DFT results

α-TeO2, F substitutional on O (F(O))
functional: DD-RSH-CAM
distance from the F atom to its nearest neighbour, Te (charge +1): 1.90 Å
displacement of the F atom from the lattice site (charge +1): 0.25 Å
distance from the F atom to its nearest neighbour, Te (charge -1): 2.03 Å
displacement of the F atom from the lattice site (charge -1): 1.14 Å